r2SCAN predicts that MgAuSb [F-43m, no. 216] (biaxially strained by +1% in the (001) plane) has a lowest optical phonon at the zone centre (negative if imaginary) of 116.7 cm⁻¹.